DFT results

We ran a mean-field microkinetic model on r2SCAN+rVV10//rev-vdW-DF2 (worse than guessing on published processes) on thermal ALD of MoSi2 on Si-terminated tetragonal MoSi2(112) from Mo((CH3)3CN)2(N(CH3)2)2, then SiH4 (doses: 10 Pa for 2 s then 100 Pa for 10 s, with 5 s purges) (remark: this model missed its lab check; growth from the precursor alone may be false; the model has no sink for the precursor's carbon, so any that stays limits growth; saturation is unsure, as dense layers rebuild the surface; no growth of MoSi2, with solid Si3N4 favoured; that may be false, as this functional puts deposition too far uphill) and found that its net growth per cycle of molybdenum at a deposition temperature of 100 °C is 0.00 atoms/nm², its net growth per cycle of silicon at a deposition temperature of 100 °C is 0.00 atoms/nm², its net growth per cycle of molybdenum at a deposition temperature of 400 °C is 0.00 atoms/nm² and its net growth per cycle of silicon at a deposition temperature of 400 °C is 0.00 atoms/nm².
We ran ωB97M-V/SMD//B3LYP-D4 on the first transition state in the aqueous cleavage of the Ti-N bond of Ti(OH)3-NHTi(OH)3 (a cluster model of the oxidised surface of a nitride of Ti) by acetic acid (3 further explicit waters, etchant at 1 mol/L, a path on which the metal first binds the new group; at this point: Ti-O forms) and found that its bond order (Wiberg) of the Ti–N linkage to the departing fragment is 0.50, its intrinsic atomic orbital partial charge on the central titanium atom is 1.43 e, its IAO charge q(N) of the leaving atom is -0.95 e and its Ti-O Wiberg bond order (forming bond) is 0.05.
We ran ωB97X-D3(BJ) on gaseous Si(nBu)F2⁺ (singlet, cation of: butyldifluorosilicon) and found that its Hirshfeld partial charge on silicon is 0.74 e, its Hirshfeld charge on the butyl ligand is 0.50 e and its partial charge per F atom (Hirshfeld) is -0.12 e.
When GeH2 adsorbed on α-cristobalite SiO2(101) with 4.9 single silanols per nm² (coverage 0.61 per nm², intact) is calculated with HSE06-D3//r2SCAN+rVV10 (remark: the same calculation in r2SCAN+rVV10 missed its lab check; at best metastable, as a reacted form is lower in r2SCAN+rVV10), the energy of adsorption, negative when adsorption is favorable is -1.00 eV.
We ran r2SCAN+rVV10//rev-vdW-DF2 on the reaction Rh(cod)(Cp)* → Rh(cyclo[CH2CH2CHCHCH2CHCHCH])(Cp)* + H* on Rh(111) (cod: 1,5-cyclooctadiene) (remark: this method puts whole depositions too far uphill; a bond is so stretched that an adsorbate may be little more than its pieces; the slab's lower magnetic state isn't used) and found that its ΔE_rxn (species adsorbed separately) is -1.82 eV.
When the gas-phase dissociative ionization e⁻ + Te(NH2)(NEtMe) → Te(NEtMe) + NH2⁺ + 2 e⁻ is calculated with r2SCAN-D4//ωB97X-D3(BJ) (remark: not checked against measurements), the thermodynamic threshold energy at 0 K is 13.08 eV.
We ran HSE06 on r2SCAN geometries on an O atom (bonded to 3 In; 3.53 Å from the defect) at an O vacancy holding one H (charge -1; as H on metal; the missing O was bonded to 1 In and 2 Ga; nearest metals Ga at 1.7 Å, Ga at 1.9 Å, In at 2.0 Å, In at 3.2 Å and Ga at 3.2 Å) in In-Ga-O in the amorphous phase (In:Ga at. ratio 3:1) (remark: such values missed their lab check; a learned potential made the glass; it may ionize in a larger cell; metals trap two of the electrons, and in HSE06 such forms are almost never as stable as charge +1) and found that its NQCC C_Q for ¹⁷O is 5.81 MHz.
We ran HSE06 on r2SCAN+rVV10 geometries on the 8-formula-unit SrTiO₃ perovskite supercell with 3 Ba substituted for Sr (one SQS supercell relaxed to zero stress, Cm symmetry) (remark: not checked against measurements) and found that its computed E_gap is 3.57 eV.